Simulation summary

formula  space group  system  functional  result
Zr₄CP₄  I4/mmm  (001) in-plane biaxial strain of +1.5%  GGA-PBEsol  lowest zone-centre optic mode frequency (negative when imaginary) 31.97 cm⁻¹
hafnium germanate  P4̄m2  under an applied pressure of 3 GPa  GGA-PBE  lowest zone-centre optic mode frequency (negative when imaginary) -45.62 cm⁻¹
In₃Ga₂AlP₆  P3m1  -  PET-MAD-S 1.6 (machine-learned potential)  lowest zone-centre optic mode frequency (negative when imaginary) 38.65 cm⁻¹
WMo₂C₃  P6̄m2  under an applied pressure of 9 GPa  r²SCAN  lowest zone-centre optic mode frequency (negative when imaginary) 172.7 cm⁻¹
wurtzite cadmium selenide  -  +1.5% axial strain in the [0001] direction  MACE-MPA-0 (machine-learned potential)  lowest zone-centre optic mode frequency (negative when imaginary) 35.57 cm⁻¹
B₃PAs₂  Imm2  (100) in-plane biaxial strain of +1.6%  rev-vdW-DF2  lowest zone-centre optic mode frequency (negative when imaginary) 180.4 cm⁻¹
SiZr₂TiO₈  C2/m  -  MACE-MPA-0 (machine-learned potential)  lowest zone-centre optic mode frequency (negative when imaginary) -137.8 cm⁻¹
HgCdSe₂  P3m1  under +4.5% shear between [11̄00] and [0001]  GGA-PBEsol  lowest zone-centre optic mode frequency (negative when imaginary) 24.07 cm⁻¹
CaF2-type PtGa₂  -  (001) in-plane biaxial strain of +0.8%  vdW-DF-cx  lowest zone-centre optic mode frequency (negative when imaginary) 158.9 cm⁻¹
InAlO₃  R3c  constrained to the GaAlO₃ lattice  MACE-MPA-0 (machine-learned potential)  lowest zone-centre optic mode frequency (negative when imaginary) 151.0 cm⁻¹
ScAlPAs  Pmm2  -  GGA-PBEsol  lowest zone-centre optic mode frequency (negative when imaginary) 75.75 cm⁻¹
Li4CuF5  R-3m  -  PET-MAD-S 1.6 (machine-learned potential)  lowest zone-centre optic mode frequency (negative when imaginary) -68.32 cm⁻¹
CuGaSTe  R3m  +2% axial strain in the [0001] direction  GGA-PBEsol  lowest zone-centre optic mode frequency (negative when imaginary) 50.24 cm⁻¹
La₂YLuO₆  P3m1  -  GGA-PBEsol  lowest zone-centre optic mode frequency (negative when imaginary) 63.93 cm⁻¹; direction-averaged optical dielectric constant 4.630; polarization-averaged long-wavelength refractive index 2.152; signed birefringence (nε − nω) -0.035
Al₃NbC₄  Cmmm  -  PET-OMat-S (machine-learned potential)  lowest zone-centre optic mode frequency (negative when imaginary) 136.1 cm⁻¹
Bi₂OSBr₂  P4̄m2  -  MACE-MPA-0+D3(BJ) (machine-learned potential)  lowest zone-centre optic mode frequency (negative when imaginary) -92.66 cm⁻¹